{"compound": "the reaction Co(tmeda)Cl2(g) + 3 Si2Cl6(g) → CoSi(s) + tmeda(g) + 5 SiCl4(g)", "system": "tmeda: tetramethylethylenediamine", "method": "optB88-vdW//rev-vdW-DF2", "remark": "this method missed its lab check, putting depositions too far uphill", "reaction energy (electronic) [eV]": -1.81, "reaction free energy ΔG(T = 200 °C, pi = 1 bar for each gas) [eV]": -2.97, "reaction free energy ΔG(T = 300 °C, pi = 1 bar for each gas) [eV]": -3.17, "reaction free energy ΔG(T = 400 °C, pi = 1 bar for each gas) [eV]": -3.36}
{"compound": "bare Cu(111)", "system": "ordered monolayer of the carboxylic acid C12H24O2 (R-COOH → RCOO* + ½ H2, R = undecyl), 5.21 molecules per nm², 2 per cell", "method": "optB88-vdW on rev-vdW-DF2 geometries", "remark": "not checked against measurements", "energy of reaction per attached molecule starting from the unfunctionalised substrate and the gas (negative if downhill) [eV]": -1.96}
{"compound": "Ir(CH2CHCH2) adsorbate on the Al/Ir-terminated IrAl(110) facet", "method": "optB88-vdW//rev-vdW-DF2", "remark": "the same calculation in rev-vdW-DF2 missed its lab check", "formation energy with Ir(s), CH4(g) and H2(g) as reference states [eV]": 2.96}
{"compound": "rutile TiO2 with 2 Al for Ti and 1 O vacancy in 8 formula units", "system": "lowest arrangement found, (110) film strained 50% of the way to the lattice of RuO2, space group Cm", "method": "r2SCAN+rVV10", "remark": "not checked against measurements", "O contribution to the valence band maximum": 0.98, "fractional contribution of titanium to the conduction band edge": 0.90, "fractional contribution of oxygen to the conduction band edge": 0.09}
{"compound": "Si(NCO)4 adsorbate on a hydroxylated α-Al2O3(0001) surface with a bridging OH coverage of 15.3 per nm²", "system": "not dissociated, surface concentration 0.73E14 cm-2", "method": "ωB97M-V//r2SCAN+rVV10", "remark": "not checked against measurements", "adsorption energy, defined as E(adsorbate/surface) − E(surface) − E(free adsorbate) [eV]": -1.03}
{"compound": "Sr-substituted polar orthorhombic ZrO2 with Sr on 3.12% of cation sites and 1.56% of the O sites vacant to compensate it", "system": "(001) film, equibiaxial strain +2%, one SQS realization, cell contents Zr31SrO63", "method": "r2SCAN+rVV10", "average QTAIM atomic charge of Sr [e]": 1.60, "average QTAIM atomic charge of Zr [e]": 2.69, "average QTAIM atomic charge of O [e]": -1.35}
{"compound": "α-cristobalite SiO2(101) with 4.9 Q3 silanols per nm² before adsorption, after taking up 1.2 HCl per nm²", "system": "surface area of 1.63 nm² per cell", "method": "r2SCAN+rVV10", "mean Bader charge per added hydrogen atom bonded to 1 O [e]": 0.63, "mean H-O bond distance for added H coordinated to 1 O [angstrom]": 1.041}
{"compound": "zinc-blende GaAs", "space_group": "F-43m", "system": "As on Ga's site next to O on As's site, charge -1, Cs symmetry, local vibrational mode: the 2nd highest of 2", "method": "r2SCAN", "remark": "may depend on the cell's size and k-points", "proportion of the vibrational mode's kinetic energy localised on the oxygen of the defect": 0.60, "fraction of the mode's kinetic energy on a Ga atom 1.87 Å from the defect's O atom (larger fraction of 2 such atoms)": 0.18, "kinetic energy fraction of the mode localized on the smaller contributor of the 2 Ga neighbors at 1.87 Å from the defect O": 0.18, "tilt of the defect O atom's oscillation direction away from ⟨100⟩ [degrees]": 16}
{"compound": "beta-Ga2O3", "space_group": "C2/m", "system": "interstitial O, charge +1, spin 1/2, about C1 symmetry, nucleus: Ga with 4 O at 1.79 to 2.05 Å, 2.39 Å from the atom with the most spin", "method": "DD-PBE0 on HSE06 geometries", "⁶⁹Ga quadrupolar coupling constant CQ [MHz]": 77.7, "∫(ρ↑ − ρ↓) dV over the atom's Voronoi cell [electrons]": -0.002}
{"compound": "the gas-phase reaction Al(dmap)I2 → Al(CH3N(CH2)CH3)I2 + CH3CHO", "system": "dmap: 1-dimethylamino-2-propoxide", "method": "transition-state theory on r2SCAN-D4//PBE0-D3(BJ) with Lindemann falloff", "remark": "the same calculation in ωB97M-V missed its lab check on main-group rates; the saddle lies below the separated products", "log10 k (s⁻¹) at 300 °C in 100 Pa N2": -8.3}
{"compound": "single ruthenium adatom on Ta(110) whose surface layer is a quarter Ga", "method": "transition-state theory on RPBE with r2SCAN+rVV10's prefactor", "remark": "not checked against measurements; the added element's arrangement is assumed; the prefactor is assumed, and may be tenfold off", "exchange frequency per pathway with a surface atom at 25 °C [s⁻¹]": 0.090, "exchange frequency per pathway with a surface atom at 100 °C [s⁻¹]": 49, "exchange frequency per pathway with a surface atom at 250 °C [s⁻¹]": 64000, "exchange frequency per pathway with a surface atom at 400 °C [s⁻¹]": 3.4e+06}
{"compound": "Si(110) covered with hydrogen except at the reacting site", "system": "band of the Si-H stretch of SiH bonded to three Si (2 modes per cell) at the reacting site after the step SiH3CH3(g) → SiH2CH3* + H* (at two bonded surface atoms (bare Si and bare Si)), in-plane cell area of 1.3 nm²", "method": "PBEsol", "remark": "not checked against measurements; the product may have lower forms", "infrared intensity per cell for polarization perpendicular to the surface [km/mol]": 14}
{"compound": "3C-SiC", "space_group": "F-43m", "system": "Sn on Si's site, neutral, 1e20 defects/cm³", "method": "r2SCAN + T-matrix and Boltzmann transport", "remark": "this method missed its lab check", "average phonon-defect scattering rate at 2 THz [ns⁻¹]": 1.0, "average phonon-defect scattering rate at 3 THz [ns⁻¹]": 10, "average phonon-defect scattering rate at 4 THz [ns⁻¹]": 140, "average phonon-defect scattering rate at 6 THz [ns⁻¹]": 170, "average phonon-defect scattering rate at 8 THz [ns⁻¹]": 71, "average phonon-defect scattering rate at 12 THz [ns⁻¹]": 61}
{"compound": "amorphous InGaZnO4", "system": "Zn atom (bonded to 5 O; 2.88 Å from the defect) at interstitial H (charge -1; as a hydroxyl; nearest metals Zn at 2.4 Å, Zn at 2.4 Å, Zn at 2.4 Å, Zn at 2.9 Å and Zn at 3.0 Å)", "method": "r2SCAN", "remark": "such values missed their lab check; a learned potential made the glass; metals trap two of the electrons, and in HSE06 such forms are almost never as stable as charge +1; includes a lasting rearrangement of the glass", "⁶⁷Zn C_Q [MHz]": -16.5, "electric field gradient asymmetry parameter": 0.15}
{"compound": "stannite Cu2HgSnTe4", "system": "after r2SCAN structural relaxation", "method": "r2SCAN + Boltzmann transport with a constant relaxation time", "remark": "this method missed its lab check on Hall coefficients for a constant mean free path; without dispersion, so weakly bound layers or chains may lie too far apart; its Fermi surface is small, so slight doping could change this greatly; it has a gap, or nearly one, in some functional, so may be no metal", "ordinary low-field Hall coefficient RH for B ∥ a at 295 K (negative for electrons) [×10⁻¹⁰ m³/C]": -2050, "295 K low-field ordinary Hall coefficient (B along c, electrons negative, holes positive) [×10⁻¹⁰ m³/C]": -2470, "orientation-averaged normal Hall coefficient at 295 K (low field, negative for n-type conduction) [×10⁻¹⁰ m³/C]": -2190}
{"compound": "carbon", "space_group": "Fd-3m", "system": "Zn_i, q = +2", "method": "HSE06", "remark": "from a small supercell, whose images affect the defect strongly", "onsite force constant Φii of the zinc atom along any direction [eV/Å²]": 45.7}
{"compound": "Si-terminated C49-TiSi2(021) slab (cell edges a < c < b) with adsorbed SiBr2", "method": "detailed balance with unit sticking on r2SCAN+rVV10//rev-vdW-DF2", "remark": "the same calculation in rev-vdW-DF2 missed its lab check on binding energies; some starts fell apart, so it may be short-lived", "log10(k_des/s⁻¹) at 200 °C": -9.2, "log10(k_des/s⁻¹) at 300 °C": -4.6, "log10(k_des/s⁻¹) at 400 °C": -1.5}
{"compound": "reaction AlH3(N(CH3)3)* → AlH3* + N(CH3)3* on Al-terminated θ-CuAl2(001) precovered with 1.1 acac per nm²", "system": "1.83 nm² cell, acac: acetylacetonate", "method": "harmonic transition-state theory on optB88-vdW//rev-vdW-DF2", "remark": "the same calculation in rev-vdW-DF2 missed its lab check on clean surfaces' barriers; only an estimate, as no saddle converged; may be too fast, as any rise to the separated fragments isn't counted", "log₁₀ of the forward rate constant kf (s⁻¹) at 200 °C": 3.6, "log₁₀ of the forward rate constant kf (s⁻¹) at 300 °C": 5.3, "log₁₀ of the forward rate constant kf (s⁻¹) at 400 °C": 6.6, "log10 γ (reaction probability per gas-phase collision with the surface, no blocking by the layer, 300 °C)": 0.0}
{"compound": "bare Ru(0001) versus AlN(0001), with NH2 on three in four of the top Al atoms and NH3 on the rest", "system": "initial uptake of bis(ethylcyclopentadienyl)ruthenium after the inhibitor butanal (100 Pa; a full layer wherever it stays), precursor at 10 Pa", "method": "transition-state theory on optB88-vdW//r2SCAN+rVV10 (no better than guessing on published processes)", "remark": "r2SCAN+rVV10 missed its lab check on sticking probabilities; first steps on ideal surfaces, not a film's selectivity; this approach missed its lab check on selectivity; uptake on AlN is rough; uptake on Ru(0001) is rough", "orders of magnitude by which uptake on Ru(0001) is faster than on AlN at 150 °C": 21.4, "orders of magnitude by which uptake on Ru(0001) is faster than on AlN at 250 °C": 17.1, "orders of magnitude by which uptake on Ru(0001) is faster than on AlN at 350 °C": 14.2}
{"compound": "two-atom system of uncharged Al and Ta in free space", "system": "lowest-energy state found, separate α and β spatial orbitals", "method": "scalar-relativistic r2SCAN", "net number of unpaired spins at a separation of 2 Å": 4, "net number of unpaired spins at a separation of 2.2 Å": 6, "net number of unpaired spins at a separation of 2.4 Å": 6}
{"compound": "NiSi", "space_group": "Pnma", "system": "(111) surface, outer planes as cut: Si/Ni/Ni/Si at depths of 0.0/0.7/1.0/1.7 Å, axes: 5.2 × 3.4 × 5.6 Å", "experiment": "NiSi (Pnma): work function = 4.82 eV", "method": "r2SCAN+rVV10//rev-vdW-DF2", "remark": "not checked against measurements; the surface reconstructs far from this termination", "workfunction [eV]": 4.89}
{"compound": "organosilicate glass (SiCOH) with CH3/Si = 1/3 (Si30C10O55H30 model)", "system": "reaction Si-O + HF → Si-F + H-O of one molecule with one Si-O bond, at a representative 1.62 Å Si–O bond, attacked Si coordinated by 4 O, leaving O by 2 Si, Si–O–Si angle 132°, before adsorption of the molecule", "method": "r2SCAN+rVV10", "remark": "the glass is a bond-switching model", "net charge on the attacked Si by Bader partitioning [e]": 3.27, "Bader charge of the leaving oxygen [e]": -1.63}
{"compound": "amorphous In-Ga-Zn oxide (In:Ga:Zn = 2:2:1)", "system": "O atom (bonded to 1 In and 2 Ga at 1.85 to 2.15 Å), defect-free, quenched sample 5", "method": "r2SCAN", "remark": "such values missed their lab check; a learned potential made the glass", "C_Q (e²qQ/h) of ¹⁷O [MHz]": 5.47, "electric field gradient asymmetry parameter": 0.24}
{"compound": "AB-type thermal ALD process (A = Ta(CH3)3Cl2, B = Al(CH3CH(CH2)CH3)3) for Al3Ta on Al-terminated Al3Ta(110)", "system": "doses: 10 Pa for 2 s then 100 Pa for 10 s, with 5 s purges", "method": "a mean-field microkinetic model on r2SCAN+rVV10//rev-vdW-DF2 (worse than guessing on published processes)", "remark": "this model missed its lab check; growth from the precursor alone may be false; the model has no sink for the precursor's carbon, so any that stays limits growth; saturation is unsure, as dense layers rebuild the surface; growth, with solid TaC favoured; the co-reactant alone keeps depositing its own metal", "net Al gain per ALD cycle at a substrate temperature of 100 °C [atoms/nm²]": 2.4, "net Ta gain per ALD cycle at a substrate temperature of 100 °C [atoms/nm²]": 0.79}